* monoclinic Cd2Zr3O8 [C2/m, no. 12]: GGA-PBEsol formation energy from the elements -2.69 eV/atom
* CaRhSe3 [Cmcm]: SevenNet-l3i5 (machine-learned potential) formation energy from the elements -0.88 eV/atom